Simulation summary

Crystal & Space group & Case & Method & Remark & Result \\
\hline
amorphous In-Ga-Zn oxide (In:Ga:Zn = 1:2:1) & - & O atom (bonded to 2 In and 2 Zn; 2.94 Å from the defect) at interstitial H (charge +1; as a hydroxyl; nearest metals Zn at 2.4 Å, In at 2.6 Å, In at 2.6 Å, Ga at 2.9 Å and Ga at 3.0 Å) & DFT-r2SCAN & such values missed their lab check; a learned potential made the glass & NQCC C_Q for ¹⁷O 1.86 MHz; electric-field-gradient (EFG) asymmetry η 0.87 \\
tetragonal SrTiO$_{3}$ & - & point defect $\mathrm{Cu_{Ti}}$, charge -2, spin 1/2, about C1 symmetry, nucleus: Cu with 6 O at 1.98 to 2.11 Å, part of the defect and with the most spin & PBEsol on HSE06 geometries & not checked against measurements; some of the distortion may be the host's own & ⁶³Cu NQCC (eQV_zz/h) -105 MHz \\
otherwise Cl-covered Si(001)-2×1 & - & reaction Br* + H* → HBr(g) (recombinative desorption) at the two atoms of one dimer (Si-Br and Si-H), 2.36 nm² cell & transition-state theory on HSE06-D3(BJ)//r2SCAN+rVV10 & r2SCAN+rVV10 missed its lab check on barriers; the products lie above the transition state; the saddle may be that of another motion & log10 of the barrier-crossing rate constant (k in s⁻¹) at 400 °C -4.8; log10 of the barrier-crossing rate constant (k in s⁻¹) at 600 °C -0.5; log10 of the barrier-crossing rate constant (k in s⁻¹) at 800 °C 2.2; log10 of the barrier-crossing rate constant (k in s⁻¹) at 1000 °C 4.1 \\
the gas-phase reaction HfCpCl3 + Si(OH)2(OSiH3)2 → Hf(OSi(OH)(OSiH3)2)Cl3 + CpH & - & second reactant: a molecular model of a geminal silanol; surface modeled: silica & PW6B95-D3(BJ)//ωB97X-D3(BJ) & not checked against measurements; another of the model's groups binds in the highest saddle, which may lie too low; part of the path wasn't followed, so the barrier may be higher & ΔH‡ (298 K, singlet path, vs. separated reactants) 38.8 kJ mol⁻¹ \\
gaseous HfMe3 & - & name: trimethylhafnium & CCSD(T)//ωB97X-D3(BJ) & not checked against measurements & vertical ionization energy 6.58 eV; AIE 6.27 eV; vertical electron affinity EA_v 0.55 eV; EA_ad 0.68 eV; vertical detachment energy (VDE) of the anion 0.67 eV \\
the gas-phase dissociative ionization e⁻ + FeOF2 → FeOF + F⁺ + 2 e⁻ & - & - & ωB97M-V//ωB97X-D3(BJ) & not checked against measurements; the double hybrid and the other functionals disagree; a ground state's spin is unsure & 0 K thermochemical threshold energy 20.86 eV \\
hydroxylated monoclinic HfO2(-111), with 2.3 terminal OH and 2.3 bridging OH per nm² & - & F atom (in C2F3O2; bonded to C; one of 3 alike) of the adsorbed product of the step OH* + CF3COOH → O2CCF3* + H2O, coverage 0.76 per nm² & r2SCAN+rVV10 & the product may have lower forms & bond length d(F-C) 1.33 Å; height h above the top non-H atom of the adsorbate-free slab 2.9 Å \\
α-Al$_{2}$O$_{3}$ & - & nearest-neighbor $\mathrm{V_{O}}$–$\mathrm{Si_{Al}}$ pair, most stable geometry for each charge state & DFT-r2SCAN & not checked against measurements & P$_{min}$ (q = -1, E$_{F}$ at VBM), lowest principal value of the elastic dipole tensor P$_{ij}$ (P > 0 for expansion) 2.3 eV; middle of the three eigenvalues of the elastic dipole P, charge state q = -1, Fermi level pinned at the VBM, P > 0 for expansion 6.4 eV; largest principal elastic dipole component, q = -1, Fermi level referenced to and set at the VBM (positive sign for lattice dilation) 26.6 eV \\
CoSi(100), Co/Si-terminated: CH* → C* + H* & - & - & rev-vdW-DF2 & this method missed its lab check & activation barrier relative to the adsorbed reactant 1.85 eV \\
(CH$_{3}$)$_{3}$CN(a) → CH$_{3}$C(CH$_{2}$)(CH$_{3}$)N(a) + H(a) on the Al-terminated (110) face of Al$_{3}$Ta & - & - & harmonic transition-state theory on RPBE//rev-vdW-DF2 & - & 200 °C forward rate constant, log10(k/s⁻¹) -7.4; 300 °C forward rate constant, log10(k/s⁻¹) -3.9; 400 °C forward rate constant, log10(k/s⁻¹) -1.5; log10 of the reverse reaction rate per site in s⁻¹ at unit coverages and 300 °C 4.0 \\
single gas-phase pair of neutral H and Ti atoms & - & classical trajectories on the repulsive branch of the lowest potential curve found, at the stated c.m. energy & scalar-relativistic CCSD(T) & not checked against measurements; less sure, as one determinant describes the pair poorly & elastic momentum-transfer cross section Q$_{m}$ at 100 eV 0.797 Å²; elastic momentum-transfer cross section Q$_{m}$ at 300 eV 0.355 Å²; elastic momentum-transfer cross section Q$_{m}$ at 1000 eV 0.110 Å²; elastic momentum-transfer cross section Q$_{m}$ at 3000 eV 0.0296 Å² \\
polar dissociation of an isolated InH$_{2}$Br molecule to InHBr⁺ and H⁻ by electron impact & - & - & CCSD(T)//ωB97X-D3(BJ) & not checked against measurements & 0 K thermochemical threshold energy 9.45 eV \\
KRh2P2 & I4/mmm & r2SCAN structure & r2SCAN + SOC + Boltzmann transport with a constant mean free path & not checked against measurements & three-axis-averaged transverse orbital Δρ/ρ(0) at Bℓ = 100 T nm (ℓ the mean free path) 0.66 %; three-axis-averaged transverse orbital Δρ/ρ(0) at Bℓ = 1000 T nm (ℓ the mean free path) 28 %; relative resistivity change from orbital motion in a longitudinal magnetic field, averaged over three axes at Bℓ = 100 T nm 0.29 %; relative resistivity change from orbital motion in a longitudinal magnetic field, averaged over three axes at Bℓ = 1000 T nm 14 % \\
Se(SiMe3)2 adsorbed on bare Cu(111) & - & coverage 0.67 per nm², intact & r2SCAN+rVV10 & at best metastable, as a reacted form is lower in r2SCAN+rVV10 & Q$_{Bader}$(adsorbate), net 0.09 e; work function change upon adsorption -1.22 eV \\
C54 TiSi2 & Fddd & Sn on Ti's site & DFT-PBEsol & not checked against measurements & change in defect formation energy at -1.5% volumetric strain under hydrostatic deformation 145 meV; change in defect formation energy at +1.5% volumetric strain under hydrostatic deformation -145 meV; formation energy shift under -2% in-plane biaxial strain on (001) 166 meV; formation energy shift under +2% in-plane biaxial strain on (001) -271 meV; change in defect formation energy at -1% strain under uniaxial stress along [100] 15 meV; change in defect formation energy at +1% strain under uniaxial stress along [100] -26 meV \\
amorphous Si3N4 with 4.3 NH2 and 4.3 NH per nm² & - & reaction [C5H7O2]* + HfCl4 → Cl* + [C5H7O2]HfCl3 at a full inhibitor layer of acetylacetone (enol) (bound by Hacac + NH2* → C5H7O2* + NH3; 3.4 per nm²), less one molecule per cell,, 1.16 nm² cell & r2SCAN+rVV10 & not checked against measurements; an unconfirmed saddle; its edge-sharing tetrahedra may be unusually reactive; one patch of a glass that a learned potential made; the slab has a lower form & transition-state energy referenced to the reactants at infinite separation 0.54 eV; transition-state energy relative to the adsorbed state 2.10 eV \\
aqueous species MoO$_{3}$(O$_{2}$)²⁻ & - & roughly trigonal bipyramidal, singlet, ligand bound by 2 O; ligand, in any protonation state: peroxide & B3LYP-D4/C-PCM with no outer waters & - & zero-point vibrational energy 34.6 kJ mol⁻¹; CN(Mo) 5 \\
the aqueous cleavage of the Ge-H bond of Ge(GeH3)F2-H (a cluster model of germanium) by HF2⁻ & - & 3 further explicit waters, etchant at 1 mol/L, associative path & B3LYP-D4/C-PCM & this method missed its lab check; ωB97M-V's barriers for Ge and SiGe are far above those from measured etch rates & G(top) − G(bottom) at 25 °C for the two points that set the ωB97M-V barrier 123.1 kJ mol⁻¹ \\
fcc Rh(110) with one adsorbed O atom per cell & - & 123 Å² surface cell & LAK + Boltzmann transport & the same calculation in r2SCAN missed its lab check & drift-momentum loss fraction 1 − p on electron scattering (specular = 0) 0.610; direction-averaged (ρ − ρ$_{bulk}$)·d per surface of a thick film 3.62 μΩ cm nm; (ρ − ρ$_{bulk}$)·d per surface of a thick film, current parallel to [1$\bar{1}$0] 3.07 μΩ cm nm; (ρ − ρ$_{bulk}$)·d per surface of a thick film, current parallel to [001] 4.18 μΩ cm nm; non-specular (diffuse) scattering cross section per defect 10.6 Å²; surface-defect resistivity increase times thickness, referred to the clean surface, per 1 nm⁻² of defects 0.63 μΩ cm nm \\
an isolated pair of neutral He and O atoms & - & lowest electronic state found, spin-unrestricted & scalar-relativistic r2SCAN & - & number of excess majority-spin electrons at a distance of 2 Å 2; number of excess majority-spin electrons at a distance of 2.2 Å 2; number of excess majority-spin electrons at a distance of 2.4 Å 2 \\
wurtzite AlN & P63mc & B on Al's site next to interstitial H, in its lowest form at each charge & DFT-HSE06 & not checked against measurements & Ω$_{rel}$ for q = +1 with E$_{F}$ at the valence-band maximum -3.2 Å3; Ω$_{rel}$ for q = +1 with E$_{F}$ at the conduction-band minimum 3.8 Å3; sensitivity of the defect formation energy to biaxial tensile strain in the (001) plane, charge state +1, electron chemical potential at the VBM 121 meV/%; strain sensitivity of the defect formation energy under [100] uniaxial tensile stress, signed minimum over orientations (q = +1, Fermi level at VBM) 1 meV/%; max ∂E$_{form}$/∂ε for [100] uniaxial stress, tension positive, maximum taken over orientations, charge state q = +1, ε$_{F}$ = VBM 126 meV/% \\
the gas-phase oxidative addition Rh(C2H4)(acac) + NH3 → RhH(C2H4)(acac)(NH2) & - & acac: acetylacetonate & ωB97X-D3(BJ) & - & Hirshfeld partial charge on the Rh atom of the first reactant 0.33 e; reacting N-H bond distance in reactant 2 1.01 Å; Mayer bond order of the reacting N-H bond in the second reactant 1.00; charge on the nitrogen centre in the second reactant by Hirshfeld partitioning -0.33 e \\
gas-phase dissociation ZrCpF⁻ → ZrCp⁻ + F & - & - & ωB97M-V//ωB97X-D3(BJ) & not checked against measurements; a ground state's spin is unsure; spin-contaminated & 0 K dissociation energy 6.77 eV \\
the reaction Ta(CH3)2NCl2* → Ta(CH3)NCl2* + CH3* on N-terminated ε-TaN(10-11) & - & - & RPBE//rev-vdW-DF2 & this method puts whole depositions too far uphill & energy change of the surface reaction, each species adsorbed on its own -1.15 eV \\
cubic In$_{2}$O$_{3}$ & - & nearest-neighbor $\mathrm{O_{i}}$–$\mathrm{O_{i}}$ pair, charge 0, C1 symmetry, local vibrational mode: the highest of 2, mainly a stretch of O-O & DFT-r2SCAN & - & fraction of the mode's kinetic energy on one O atom 1.49 Å from the defect O atom 0.51; kinetic energy distribution (KED) fraction for one of the two O atoms in the defect 0.47; vibration angle from a ⟨110⟩ direction for one of the two defect O atoms 19 deg \\
Pca2_1 HfO$_{2}$:Y with 6.25% Y on the cation sublattice and 1.56% compensating plus 3.12% uncompensated V_O on the O sublattice & - & no applied stress, one quasirandom Hf$_{30}$Y$_{2}$O$_{61}$ supercell, lowest-energy route found for polarity inversion of 32 f.u., path unconstrained & r2SCAN+rVV10 & an electronic state is unsure; the saddle is unconfirmed & volume per cation at the transition state 32.99 Å3; calculated band gap (at the transition state) 1.07 eV \\
gas-phase dissociation ZnEt(SH) → Zn(SH) + C2H5 & - & - & CCSD(T)//ωB97X-D3(BJ) & not checked against measurements & bond dissociation energy (BDE) at 0 K 3.01 eV \\
bare tungsten(110) & - & reaction MoCl5 → MoCl4* + Cl* at a full inhibitor layer of trimethoxy(phenyl)silane (bound by SiPh(OMe)3 → SiC9H13O3* + ½ H2; 1.3 per nm²), less one molecule per cell,, 10 Pa gas pressure, 1.48 nm² cell & transition-state theory on optB88-vdW//r2SCAN+rVV10 & not checked against measurements; an unconfirmed saddle; other bonds change too; with estimated vibrations & base-10 logarithm of the reverse rate coefficient in s⁻¹ at 400 °C 11.8 \\
a vacancy of Hf in free-standing monolayer 1T-HfS2 & - & - & r2SCAN+rVV10 & such values missed their lab check & ε(0/2-) − E$_{v}$ 1.22 eV; E$_{c}$ − ε(0/2-) 0.41 eV; (0/-2) charge transition level relative to the vacuum level -5.49 eV \\
wurtzite AlN doped with 8.33% Y on the cation sites & - & (0001) layer biaxially strained by -2%, one Al$_{44}$Y$_{4}$N$_{48}$ quasirandom cell, no configurational averaging & DFT (LDA) & not checked against measurements & longitudinal wave velocity along the c axis at constant electric displacement 10.26 km s⁻¹ \\
interstitial O in amorphous In-Ga-Zn oxide (In:Ga:Zn = 1:1:4) & - & at a site where it rests at charge 0 as a peroxide ion, with O bonded to Zn at 2.09 Å, Zn at 2.48 Å, In at 2.58 Å, and O bonded to Zn at 2.07 Å, In at 2.20 Å, In at 2.23 Å & DFT-r2SCAN & a learned potential made the glass; not checked against measurements, and a related check on crystals missed; a single hole may be bound too weakly; one site in one model & correlation energy U 0.20 eV \\
orthorhombic PtSn$_{4}$ & Ccce & r2SCAN-optimized geometry with lattice parameters c < a < b & DFT-r2SCAN & - & ballistic-limit conductance per cross-sectional area, current crossing the (111) plane 0.300 ×10¹⁵ S/m² \\